the gas-phase dissociative ionization e⁻ + SbH2(OtBu) → SbH(OtBu) + H⁺ + 2 e⁻ by ωB97M-V//ωB97X-D3(BJ) (remark: not checked against measurements) -> thermodynamic threshold (T = 0 K) 16.14 eV
HF attack on the germanium model cluster Ge(GeH3)(OH)2-GeH3 with Ge–Ge bond rupture in aqueous solution, 2 additional explicit water molecules, 1 M etchant, direct pathway without adduct formation by ωB97M-V/C-PCM//B3LYP-D4 (remark: this method missed its lab check; ωB97M-V's barriers for Ge and SiGe are far above those from measured etch rates) -> Gibbs free energy barrier at 25 °C (largest rise from the reactants or any preceding minimum) 149.8 kJ mol⁻¹, log10 k (Eyring, per bond, k in s⁻¹, 25 °C, 1 M etchant) -13.4
N–H scission of adsorbed N,N'-dimethylacetamidine to adsorbed N,N'-dimethylacetamidinate and adsorbed H on Al/Ru-terminated RuAl(110), HMe-amd: N,N'-dimethylacetamidine, Me-amd: N,N'-dimethylacetamidinate by harmonic transition-state theory on r2SCAN+rVV10//rev-vdW-DF2 (remark: the same calculation in rev-vdW-DF2 missed its lab check on barriers; the slab's lower magnetic state isn't used) -> base-10 logarithm of the forward reaction rate constant in s⁻¹ at 200 °C 5.9, base-10 logarithm of the forward reaction rate constant in s⁻¹ at 300 °C 7.4, base-10 logarithm of the forward reaction rate constant in s⁻¹ at 400 °C 8.5, common logarithm of the rate constant of the back reaction in s⁻¹ per site, at 300 °C and unit coverages 1.7, base-10 logarithm of the reactive sticking coefficient at 300 °C 0.0
monolayer TiOI2 in the NbOI2 structure, optimized from a polar starting geometry by HSE06 on r2SCAN+rVV10 geometries (remark: not checked against measurements) -> calculated Eg 1.21 eV
hydroxylated β-Ga2O3(010) with a terminal-OH coverage of 5.8 per nm² and a bridging-OH coverage of 5.8 per nm², reaction O-Ga(NMe2)2* + H2O → O-Ga(NMe2)(OH)* + HNMe2 (co-reactant's ligand exchange; following O-H* + Ga(NMe2)3 → O-Ga(NMe2)2* + HNMe2; the grafted Ga is bonded to one O and one OH of the surface), cell cross-section 1.37 nm² parallel to the surface by r2SCAN+rVV10 (remark: the saddle covers only a later part of the step) -> TS distance between the Ga and O atoms that become bonded 1.84 angstrom, TS distance between the H and O atoms that become bonded 0.96 angstrom, TS distance between the H and N atoms that become bonded 1.41 angstrom, TS bond length of the shorter of the two O–H bonds that are cleaved 1.17 angstrom, R(O-H) in the transition-state geometry, longer of the two bonds broken 2.84 angstrom, d(Ga–N) at the TS (bond cleaved) 1.96 angstrom
amorphous oxide with a metal composition of In:Ga:Zn = 4:1:1, Ga atom (bonded to 4 O at 1.84 to 1.90 Å), quenched structure 6, no defects by LAK on r2SCAN geometries (remark: such values missed their lab check; a learned potential made the glass) -> gallium-71 quadrupolar coupling C_Q 17.8 MHz
hexagonal La2O3 in P-3m1, Ti_La center, net spin moment: 1 μB for charge +2, 0 μB for charge +1 by HISS (remark: such values missed their lab check) -> vertical optical emission energy, conduction band to defect, charge +2 before capture 3.54 eV
GaP in F-43m, interstitial Zn at the P core of the Lomer edge dislocation, Burgers vector 1/2⟨110⟩, line along ⟨110⟩, glide plane (001), core structure: 5/7 ring, one defect per 15.4 Å of line by dielectric-dependent r2SCAN hybrid on r2SCAN geometries (remark: the same calculation in r2SCAN missed its lab check in Si; may be much too strong, as the cell's other dislocations add to the shear; the crystal between the cell's cores is strongly sheared) -> segregation energy from the bulk (charge state +2) to the dislocation core (charge state 0), Fermi level at mid-gap, sign chosen so that positive means attraction 1.58 eV
single Ir interstitial in low-density amorphous SiO2, defect charge 0, ensemble average over cells by r2SCAN (remark: the glass is a bond-switching model) -> Ir Bader charge, initial configuration of migration -0.15 e, net spin moment at the start of migration 1 μ_B, dNN(Ir) in the initial state of migration 1.89 angstrom, host strain energy at the start of the migration path 5.14 eV
gaseous Y(OH)(OiPr)2, name: hydroxodiisopropoxoyttrium by binary-encounter-Bethe (BEB) theory on G0W0 levels//ωB97X-D3(BJ) (remark: not checked against measurements) -> maximum total EI cross section 28.5 Å², E(σ_max) for electron-impact ionization 78 eV
reaction Mo(CH2CHCH2)Cp(CO)2* + O* → MoCp(CO)2* + CH2CH(CH2)O* on Mo(110) precovered with 9.1 O per nm², 1.75 nm² of surface per periodic cell by rev-vdW-DF2 (remark: the barrier may be too high, as the path starts above the reactants' lowest state; the layer rearranges into a higher form than its reference, and a lower one may exist; the barrier may be too low, as DFT didn't follow the whole path; DFT didn't follow the whole path) -> stretched Mo-C bond length in the TS geometry (bond breaking) 2.54 angstrom, r(C···O) of the newly forming bond in the transition structure 1.81 angstrom, ν_imag of the transition state (magnitude, slab frozen) 469 cm⁻¹, Q_ads^TS (Bader, net) -2.48 e, zero-point vibrational energy correction to the forward reaction barrier 0.04 eV
ordered Hf0.5Zr0.5O2 in Pc, F_O–Y_Zr, polar orthorhombic phase, Hf and Zr in alternate (001) planes, charge -1, spin 1/2, on the O site with 1 Hf and 2 Zr at a mean 2.11 Å, about C1 symmetry, nucleus: Hf with 7 O at 2.05 to 2.25 Å, 3.24 Å from the atom with the most spin by r2SCAN on HSE06 geometries (remark: this charge is never the stable one) -> spin-up minus spin-down electron count in the atom's Voronoi cell 0.071 electrons